Calculated properties

[DD-PBE0 on HSE06 geometries] hexagonal BN, B-on-N antisite defect (BN), at the measured lattice, charge -1, spin 1/2, about C3v symmetry, nucleus: B with 3 N at 1.46 Å, 2.93 Å from the atom with the most spin, mean of 3 alike: isotropic ¹¹B hyperfine coupling a = 0.62 MHz, axial ¹¹B hyperfine coupling b (A∥ = a + 2b) = 0.85 MHz, quadrupole coupling eQVzz/h of ¹¹B = 3.74 MHz, net spin on the atom (in its Voronoi cell) = 0.015 electrons